Calculated properties

1. HfN [Fm-3m], point defect Cl<sub>i</sub>, most stable site: Cl substituting for N with the N atom pushed out, Cl with 4 N and 6 Hf neighbours, N atoms relaxed off their lattice sites, HCl as Cl source, H<sub>2</sub> released: PBEsol on rescaled r2SCAN geometries (remark: not checked against measurements; the small cell strains the interstitial, raising its energy) dissolution energy neglecting zero-point vibrations 8.42 eV, solution energy with zero-point vibrational energy (ZPVE) evaluated at the r2SCAN level 8.44 eV
2. AlSc [Pm-3m], point defect Cd<sub>Sc</sub>, chemical-potential range limited by precipitation of the pure elements or by vacancies forming spontaneously, without other compounds as competing phases: optB86b-vdW on r2SCAN geometries (remark: not checked against measurements) Cd impurity formation energy in the Sc-rich limit, referenced to bulk Cd 1.21 eV, Cd impurity formation energy in the Al-rich limit, referenced to bulk Cd 0.26 eV
3. normal-density SiO<sub>2</sub> continuous random network generated by bond switching, one Xe atom, min.-energy site, 1 cell, d(center–nearest atom) = 2.8 Å in pristine glass, min. contact d(Xe···O) = 3.04 Å: PBE0-D3(BJ) on r2SCAN+rVV10 geometries (remark: not checked against measurements; the glass is a bond-switching model) solution energy E<sub>sol</sub> (gas-phase reference, negative = bound) 0.02 eV
4. RuSi [Pm-3m], Br bound to the Ru vacancy, Br neighbouring 8 Si and 4 Ru, vacancy creation included, Br from HBr precursor giving off H<sub>2</sub>, Ru removed to its elemental phase: RPBE on rescaled r2SCAN geometries (remark: not checked against measurements) dissolution energy neglecting zero-point vibrations 7.84 eV, solution energy with zero-point vibrational energy (ZPVE) evaluated at the r2SCAN level 7.85 eV
5. WN [Pm-3m], Os on W's site, rich limits set by the pure elements or spontaneous vacancies, ignoring other compounds: optB86b-vdW on r2SCAN geometries (remark: not checked against measurements) Os impurity formation energy in the W-rich limit, referenced to bulk Os 1.74 eV, Os impurity formation energy in the N-rich limit, referenced to bulk Os 0.66 eV
6. Ta4N5 [I4/m], Os on N's site, the lowest of the inequivalent sites, rich limits set by the pure elements or spontaneous vacancies, ignoring other compounds: r2SCAN (remark: not checked against measurements) Os impurity formation energy in the Ta-rich limit, referenced to bulk Os 2.98 eV, Os impurity formation energy in the N-rich limit, referenced to bulk Os 4.54 eV
7. WC [P-6m2], Bi on W's site: RPBE on r2SCAN geometries (remark: not checked against measurements) solution energy of Bi relative to bulk Bi and bulk W 8.15 eV
8. Ta<sub>2</sub>C [P-3m1], point defect K<sub>Ta</sub>: RPBE on r2SCAN geometries (remark: not checked against measurements) solution energy of K relative to bulk K and bulk Ta 7.83 eV
9. NbSi<sub>2</sub> [P6<sub>2</sub>22], point defect Al<sub>Si</sub>: r2SCAN (remark: not checked against measurements) solution energy of Al relative to bulk Al and bulk Si 0.16 eV
10. IrAl [Pm-3m], interstitial Br, most stable site, Br next to 2 Al and 4 Ir, Br taken from HBr with release of H2: r2SCAN (remark: not checked against measurements; the real crystal is probably full of vacancies, unlike this ideal one; the small cell strains the interstitial, raising its energy) dissolution energy neglecting zero-point vibrations 11.66 eV, zero-point-corrected energy of solution ΔE<sub>sol</sub> 11.68 eV
11. ZrSi<sub>2</sub> [Cmcm], point defect Zn<sub>i</sub>: RPBE on r2SCAN geometries (remark: not checked against measurements) solution energy of Zn relative to bulk Zn 2.17 eV
12. AlTi<sub>2</sub>N [P6<sub>3</sub>/mmc], O bound to the Ti vacancy, O coordination: 3 Al + 1 Ti, incl. E<sub>f</sub> of the Ti vacancy, μ_O from O<sub>2</sub>(g), μ_Ti from elemental Ti: RPBE on rescaled r2SCAN geometries (remark: not checked against measurements) dissolution energy neglecting zero-point vibrations -0.03 eV, solution energy with zero-point vibrational energy (ZPVE) evaluated at the r2SCAN level 0.01 eV
13. an extra Pd atom in amorphous Ru80P20, relaxed from the largest voids, mean over sites: RPBE on r2SCAN geometries (remark: not checked against measurements; a learned potential made the glass) solution energy relative to bulk Pd 0.89 eV
14. Ta<sub>4</sub>N<sub>3</sub> [I4/mmm], F bound to the N vacancy, lowest-energy V_N site, F coordination: 5 Ta + 4 N, incl. E<sub>f</sub>(V_N), μ_F from HF with H<sub>2</sub> released, μ_N from pure N: r2SCAN (remark: not checked against measurements) dissolution energy neglecting zero-point vibrations 3.65 eV, zero-point-corrected energy of solution ΔE<sub>sol</sub> 3.60 eV
15. interstitial Ni in amorphous SnO<sub>2</sub>, q = +2, midgap Fermi level, mean over the most stable site in each supercell: PBEsol on r2SCAN geometries (remark: not checked against measurements; a learned potential made the glass; charge or spin leaves the guest in some cells; this method may prefer other sites) solution energy relative to bulk Ni -2.53 eV, incorporation energy relative to an isolated Ni atom -7.99 eV
16. AlMo<sub>3</sub> [Pm-3n], point defect Ar<sub>i</sub>, preferred site, Ar with 3 Mo and 2 Al as neighbors, referenced to gas-phase Ar: RPBE on rescaled r2SCAN geometries (remark: not checked against measurements) dissolution energy neglecting zero-point vibrations 12.57 eV, solution energy with zero-point vibrational energy (ZPVE) evaluated at the r2SCAN level 12.62 eV
17. TaB<sub>2</sub> [P6/mmm], point defect Cd<sub>Ta</sub>: PBEsol on r2SCAN geometries (remark: not checked against measurements) solution energy of Cd relative to bulk Cd and bulk Ta 4.60 eV
18. Mg atom dissolved interstitially in amorphous SiOCN with 11% H content, q = +2, midgap Fermi level, mean over the most stable site in each supercell: HSE06 on r2SCAN geometries (remark: not checked against measurements; the glass is a bond-switching model) incorporation energy relative to an isolated Mg atom -1.17 eV
19. Ni3Si [Pm-3m], Mo on Ni's site, rich limits set by the pure elements or spontaneous vacancies, ignoring other compounds: optB86b-vdW on r2SCAN geometries (remark: not checked against measurements) Mo impurity formation energy in the Ni-rich limit, referenced to bulk Mo 1.60 eV, Mo impurity formation energy in the Si-rich limit, referenced to bulk Mo 1.00 eV
20. amorphous-phase GeSe<sub>2</sub>, one CO2 molecule, min.-energy site, 1 cell, d(center–nearest atom) = 3.14 Å in pristine glass, min. contact d(C···Se) = 3.28 Å: rev-vdW-DF2 on r2SCAN+rVV10 geometries (remark: not checked against measurements; a learned potential made the glass) solution energy E<sub>sol</sub> (gas-phase reference, negative = bound) -0.38 eV
21. TiB2 [P6/mmm], interstitial Ge: r2SCAN (remark: not checked against measurements; may not be converged with the cell's size; it pushes an atom of B off its site) solution energy of Ge relative to bulk Ge 9.87 eV
22. interstitial Sn in amorphous La<sub>2</sub>O<sub>3</sub>, q = +1, midgap Fermi level, mean over the most stable site in each supercell: PBEsol on r2SCAN geometries (remark: not checked against measurements; a learned potential made the glass; charge or spin leaves the guest in some cells; the glass settled further in some cells; this method may prefer other sites) solution energy relative to bulk Sn 0.62 eV, incorporation energy relative to an isolated Sn atom -2.94 eV
23. CoSi<sub>2</sub> [Fm-3m], F bound to the Co vacancy, F coordinated by 2 Si, vacancy formation energy included, F from HF releasing H<sub>2</sub>, removed Co referenced to elemental Co: RPBE on rescaled r2SCAN geometries (remark: not checked against measurements) dissolution energy neglecting zero-point vibrations 3.33 eV, solution energy with zero-point vibrational energy (ZPVE) evaluated at the r2SCAN level 3.27 eV
24. HfB<sub>2</sub> [P6/mmm], point defect Ti<sub>i</sub>: PBEsol on r2SCAN geometries (remark: not checked against measurements; may not be converged with the cell's size; it pushes an atom of B off its site) solution energy of Ti relative to bulk Ti 12.38 eV